With TASK, we obtain for LiGaS2 (Pna2_1, #33) a calculated excess of the least direct gap over the band gap in TASK of 0.06 eV.

Calculations on CuAu-ordered GaAlAs2 with TASK yield a calculated excess of the least direct gap over the band gap in TASK of 0.16 eV.

With TASK, we obtain for spinel ZnGa2O4 (Fd-3m) a calculated excess of the least direct gap over the band gap in TASK of 0.17 eV.

With TASK, we obtain for hexagonal CdTe a calculated excess of the least direct gap over the band gap in TASK of 0.00 eV.

With TASK, we obtain for K2NaTiOF5 (I4) a calculated excess of the least direct gap over the band gap in TASK of 0.00 eV.

With TASK, we obtain for Cd2ZnSe3 (Imm2, #44) a calculated excess of the least direct gap over the band gap in TASK of 0.00 eV.

With TASK, we obtain for Ca3GaN3 (P21/c) a calculated excess of the least direct gap over the band gap in TASK of 0.00 eV.

Calculations on Na2ZnSiO4 (Pc) with TASK yield a calculated excess of the least direct gap over the band gap in TASK of 0.20 eV.

Calculations on Ba3Sc2F12 (Immm, #71) with TASK yield a calculated excess of the least direct gap over the band gap in TASK of 0.00 eV.

Calculations on Be3Si9B36C (R3m, #160) with TASK yield a calculated excess of the least direct gap over the band gap in TASK of 0.21 eV.

With TASK, we obtain for CuZn2GaTe4 (I-42m) a calculated excess of the least direct gap over the band gap in TASK of 0.10 eV.

With TASK, we obtain for wurtz-stannite Ag2CdSiS4 a calculated excess of the least direct gap over the band gap in TASK of 0.00 eV.